Computed values

Q: What does DFT (PBEsol) give for H interstitial in a TiN(001)/amorphous ZrO2/TiN(001) stack containing 5.2 additional O per nm² (2.7 Å inside the electrode from interface 1, 8.6×10¹³ per cm²) (remark: one site in one model; only its sign was checked against measurements)?
A: The ΔΦB,n (> 0 when the effective work function increases) is -0.04 eV.